According to ωB97M-V/SMD//B3LYP-D4, Si-O bond cleavage in SiF$_{3}$-OB(OH)$_{2}$ (a borosilicate glass cluster model) by HF with H$_{3}$O⁺ in aqueous solution (associative alternative to the most favorable pathway found, 1 M etchant as a preformed complex, 3 added explicit waters) (remark: this method missed its lab check) has a largest free energy barrier at 25 °C measured from the reactants or any preceding minimum of 45.2 kJ mol⁻¹.

According to PBE0-D3(BJ)/SMD//B3LYP-D4, the reaction in water of the HF$_{2}$⁻ anion with the silicon nitride model compound Si(NHSiH$_{3}$)F$_{2}$-NHSiH$_{3}$ to break the Si–N bond (plus 3 explicit H2O, etchant conc. 1 M, proceeding associatively) (remark: this method missed its lab check; ωB97M-V's Si-N barriers are far below those from measured etch rates) has a largest free energy barrier at 25 °C measured from the reactants or any preceding minimum of 34.5 kJ mol⁻¹ and a log10(k$_{Eyring}$/s⁻¹) per bond at 25 °C with 1 mol/L etchant of 6.7.

According to PBE0-D3(BJ)/SMD//B3LYP-D4, the aqueous cleavage of the Si-Cl bond of Si(OSiH3)2(OH)-Cl (a cluster model of SiO2 with leftover Cl) by water (helped by HF) (plus 3 explicit H2O, etchant conc. 1 M, proceeding associatively) (remark: this method missed its lab check) has a largest free energy barrier at 25 °C measured from the reactants or any preceding minimum of 51.6 kJ mol⁻¹ and a log10(k$_{Eyring}$/s⁻¹) per bond at 25 °C with 1 mol/L etchant of 3.7.

According to PBE0-D3(BJ)/SMD//B3LYP-D4, Si-Si bond oxidation in an aqueous medium with HO$_{2}$⁻ as the oxidant (silicon represented by a Si(SiH$_{3}$)(OH)F-SiH$_{3}$ cluster) (3 extra explicit H2O, [etchant] = 1 M, multistep oxidation pathway) (remark: this method missed its lab check) has a largest free energy barrier at 25 °C measured from the reactants or any preceding minimum of 43.5 kJ mol⁻¹ and a log10(k$_{Eyring}$/s⁻¹) per bond at 25 °C with 1 mol/L etchant of 5.2.

According to PBE0-D3(BJ)/SMD//B3LYP-D4, the aqueous oxidation of the Si-Si bond of Si(GeH3)2(OH)-SiH3 (a cluster model of SiGe) by peracetic acid (3 extra explicit H2O, [etchant] = 1 M, multistep oxidation pathway) (remark: this method missed its lab check) has a largest free energy barrier at 25 °C measured from the reactants or any preceding minimum of 79.3 kJ mol⁻¹ and a log10(k$_{Eyring}$/s⁻¹) per bond at 25 °C with 1 mol/L etchant of -1.1.

According to ωB97M-V/C-PCM//B3LYP-D4, the aqueous cleavage of the Si-N bond of Si(OH)3-NHSiF3 (a cluster model of silicon nitride) by HF with H3O⁺ (3 further explicit waters, etchant at 1 mol/L, its parts already together, an alternative to the lowest path found, associative path) (remark: this method missed its lab check; ωB97M-V's Si-N barriers are far below those from measured etch rates) has a largest free energy barrier at 25 °C measured from the reactants or any preceding minimum of 70.1 kJ mol⁻¹.

At the ωB97M-V/C-PCM//B3LYP-D4 level, the aqueous cleavage of the Si-Si bond of Si(OH)-Si under the dimer of a nine-atom cage cut from Si(100) and capped with H (a cluster model of silicon) by HF2⁻ (3 further explicit waters, etchant at 1 mol/L, associative path) (remark: this method missed its lab check) shows a largest free energy barrier at 25 °C measured from the reactants or any preceding minimum of 57.0 kJ mol⁻¹ and a log10(k$_{Eyring}$/s⁻¹) per bond at 25 °C with 1 mol/L etchant of 2.8.

According to LC-ωPBE-D3(BJ)/SMD//B3LYP-D4, the reaction in which H$_{2}$O$_{2}$ in water oxidizes the germanium–tin bond of the GeSn model cluster GeF$_{3}$-SnH$_{3}$ (3 extra explicit H2O, [etchant] = 1 M, multistep oxidation pathway) (remark: this method missed its lab check) has a Δ‡G at 25 °C (greatest increase from the reactants or any preceding local minimum, counting those off the path) of 127.1 kJ mol⁻¹ and a log10(k$_{Eyring}$/s⁻¹) per bond at 25 °C with 1 mol/L etchant of -9.5.

At the LC-ωPBE-D3(BJ)/SMD//B3LYP-D4 level, Ge(GeH$_{3}$)$_{2}$(SiH$_{3}$)-H + HF$_{2}$⁻ (aqueous Ge-H cleavage, SiGe cluster model) (3 extra explicit H2O, [etchant] = 1 M, direct route, no adduct) (remark: this method missed its lab check; ωB97M-V's barriers for Ge and SiGe are far above those from measured etch rates) shows a largest free energy barrier at 25 °C measured from the reactants or any preceding minimum of 142.8 kJ mol⁻¹ and a log10(k$_{Eyring}$/s⁻¹) per bond at 25 °C with 1 mol/L etchant of -12.2.

At the ωB97M-V/C-PCM//B3LYP-D4 level, Si–Ge oxidation by HO$_{2}$⁻(aq) in SiGe modeled as the SiF$_{3}$-GeH$_{3}$ cluster (3 extra explicit H2O, [etchant] = 1 M, multistep oxidation pathway) (remark: this method missed its lab check; ωB97M-V's barriers for Ge and SiGe are far above those from measured etch rates) shows a largest free energy barrier at 25 °C measured from the reactants or any preceding minimum of 42.8 kJ mol⁻¹ and a log10(k$_{Eyring}$/s⁻¹) per bond at 25 °C with 1 mol/L etchant of 5.3.

At the LC-ωPBE-D3(BJ)/SMD//B3LYP-D4 level, the aqueous InCl$_{2}$(H$_{2}$O)-AsH$_{2}$ + HF reaction (In–As cleavage, InAs cluster model) (plus 3 explicit H2O, etchant conc. 1 M, route beginning with attachment of the incoming group to the metal) (remark: this method missed its lab check; the metal has fewer neighbors than in many solids, so may react far more easily than its film; the metal may hold too few waters; ωB97M-V's barriers on metals are below measured ones) shows a largest free energy barrier at 25 °C measured from the reactants or any preceding minimum of 50.5 kJ mol⁻¹ and a log10(k$_{Eyring}$/s⁻¹) per bond at 25 °C with 1 mol/L etchant of 3.9.

According to ωB97M-V/SMD//B3LYP-D4, the aqueous oxidation of the Si-Si bond of SiH2(OH)-SiH(SiH3)2 (a cluster model of silicon) by peracetic acid (3 further explicit waters, etchant at 1 mol/L, multistep oxidation) (remark: this method missed its lab check) has a largest free energy barrier at 25 °C measured from the reactants or any preceding minimum of 80.7 kJ mol⁻¹, a log10(k$_{Eyring}$/s⁻¹) per bond at 25 °C with 1 mol/L etchant of -1.3 and a base-10 logarithm of the second-order rate constant per bond in L/(mol·s) from the Eyring equation at 25 °C and infinite dilution of -1.3.